Simulation summary

According to r²SCAN, melt-quenched amorphous Zr₀.₅₃Ta₀.₄₇O₂.₂₃₅ (remark: a learned potential made the glass) has a static dielectric constant of 22.235. According to r²SCAN, melt-quenched amorphous Zn₀.₃₉Sn₀.₃₁Mg₀.₃O₁.₃₁ (remark: a learned potential made the glass) has a static dielectric constant of 13.190. According to r²SCAN, amorphous Hf63Al19Zr18 oxide (remark: a learned potential made the glass) has a static dielectric constant of 20.108. According to r²SCAN, melt-quenched amorphous Nb₀.₅₉Ti₀.₃₂Ge₀.₀₉O₂.₂₉₅ (remark: a learned potential made the glass) has a static dielectric constant of 24.121. At the r²SCAN level, amorphous La42Zr39Hf19 oxide (remark: a learned potential made the glass) shows a static dielectric constant of 23.779. At the r²SCAN level, melt-quenched amorphous Ge₃₀Sb₈Se₃₅Te₂₇ (remark: a learned potential made the glass) shows a static dielectric constant of 17.642. At the r²SCAN level, melt-quenched amorphous Al₀.₆Sc₀.₂₁Si₀.₁₄Hf₀.₀₅OxNy (N/(N+O) = 0.31) (remark: a learned potential made the glass) shows a static dielectric constant of 12.290. At the r²SCAN level, melt-quenched amorphous Sn₀.₇Si₀.₃O₂ (remark: a learned potential made the glass) shows a static dielectric constant of 12.002. At the r²SCAN level, melt-quenched amorphous Ge₁₁Sb₄₃Se₂₅Te₂₁ (remark: a learned potential made the glass) shows a static dielectric constant of 34.042. At the r²SCAN level, melt-quenched amorphous Hf₀.₄₈La₀.₂₃Al₀.₂₂Ta₀.₀₇O₁.₈₁ (remark: a learned potential made the glass) shows a static dielectric constant of 19.474. According to r²SCAN, melt-quenched amorphous Sn₀.₃₈Zn₀.₃₇In₀.₂₅O₁.₅₀₅ (remark: a learned potential made the glass) has a static dielectric constant of 14.924. According to r²SCAN, amorphous In68Ga20Zn12 oxide (remark: a learned potential made the glass) has a static dielectric constant of 15.255. At the r²SCAN level, melt-quenched amorphous Si–C–N–H (35 at.% Si, 20 at.% C, 30 at.% N and 15 at.% H, 2.798 g/cm3) (remark: a learned potential made the glass) shows a static dielectric constant of 8.531. At the r²SCAN level, melt-quenched amorphous In₀.₇₈Ga₀.₁₇Sn₀.₀₅O₁.₅₂ (remark: a learned potential made the glass) shows a static dielectric constant of 15.021. At the r²SCAN level, amorphous Ti51Al26Nb18Zr5 oxide (remark: a learned potential made the glass) shows a static dielectric constant of 19.666. According to r²SCAN, melt-quenched amorphous Ta₀.₉Si₀.₁O₂.₄₅ (remark: a learned potential made the glass) has a static dielectric constant of 16.181. At the r²SCAN level, melt-quenched amorphous Si₀.₆₈Al₀.₁₈P₀.₁₄O₁.₉₈ (remark: a learned potential made the glass) shows a static dielectric constant of 4.075. At the r²SCAN level, amorphous Zr62Al16Ta14Y8 oxide (remark: a learned potential made the glass) shows a static dielectric constant of 20.068. At the r²SCAN level, melt-quenched amorphous Si₀.₄₂Al₀.₃₉B₀.₁₉O₁.₇₁ (remark: a learned potential made the glass) shows a static dielectric constant of 5.038. At the r²SCAN level, melt-quenched amorphous Si₀.₂₆Ti₀.₁₂Ba₀.₀₆Te₀.₅₆O₁.₉₄ (remark: a learned potential made the glass) shows a static dielectric constant of 15.140. At the r²SCAN level, amorphous Al76Si24 oxynitride with 37% N (remark: a learned potential made the glass) shows a static dielectric constant of 8.541. According to r²SCAN, melt-quenched amorphous Al₀.₅₈Si₀.₄₂OxNy (N/(N+O) = 0.18) (remark: a learned potential made the glass) has a static dielectric constant of 7.104. According to r²SCAN, amorphous Zn50Mg29Ge16Sn5 oxide (remark: a learned potential made the glass) has a static dielectric constant of 10.934. According to r²SCAN, amorphous Si61Mg18B12Al9 oxynitride with 38% N (remark: a learned potential made the glass) has a static dielectric constant of 6.739. According to r²SCAN, melt-quenched amorphous As₂₆Ge₂₉Se₃₀Te₁₅ (remark: a learned potential made the glass) has a static dielectric constant of 15.523. According to r²SCAN, melt-quenched amorphous Sn₀.₅₂In₀.₂₄Mg₀.₂₄O₁.₆₄ (remark: a learned potential made the glass) has a static dielectric constant of 14.714. At the r²SCAN level, melt-quenched amorphous Zr₀.₄₁La₀.₃Hf₀.₂₁Sr₀.₀₈O₁.₇₇ (remark: a learned potential made the glass) shows a static dielectric constant of 21.444. According to r²SCAN, amorphous Y81Ti19 oxide (remark: a learned potential made the glass) has a static dielectric constant of 20.091. According to r²SCAN, melt-quenched amorphous La₀.₅₅Al₀.₄₅OxNy (N/(N+O) = 0.27) (remark: a learned potential made the glass) has a static dielectric constant of 20.163. At the r²SCAN+rVV10 level, melt-quenched amorphous Ge₂₅Se₅₅Te₂₀ (remark: a learned potential made the glass) shows a static dielectric constant of 11.1. At the r²SCAN level, amorphous Ta74Te26 oxide (remark: a learned potential made the glass) shows a static dielectric constant of 19.729. At the r²SCAN level, melt-quenched amorphous B₀.₅₁Zr₀.₂₅Y₀.₂₄O₁.₆₂₅ (remark: a learned potential made the glass) shows a static dielectric constant of 12.375.